Q: What does r2SCAN give for H interstitial in low-density amorphous InGaZnO<sub>4</sub> (5.24 g/cm³) (in charge state +1, bonded as H–O(Zn)3 with O–Zn distances 2.03, 2.11, 2.12 Å, next O 2.15 Å from H) (remark: a learned potential made the glass; this method's wavenumbers just missed their lab check)?
A: The O-H stretching vibration wavenumber without anharmonic correction is 3626 cm-1, the O–H distance is 0.971 angstrom and the QTAIM charge of H is 0.58 e.